{"compound": "bare W(110) surface", "system": "reaction Ta(NMe2)5 → Ta(NMe2)4* + NMe2* (Ta(NMe2)5 = pentakis(dimethylamido)tantalum) at a full inhibitor layer of butanethiol (bound by BuSH → C4H9S* + ½ H2; 6.1 per nm²), in-plane cell area 1.48 nm², pressure of the gas 10 Pa", "method": "transition-state theory on optB88-vdW//r2SCAN+rVV10", "remark": "not checked against measurements; a surface atom is drawn up, over an unknown barrier; from a constrained structure, not a true saddle; its electronic state is in doubt; with estimated vibrations", "log10 k_fwd (k_fwd in s⁻¹, adsorbed reactant) at 250 °C": -91.7}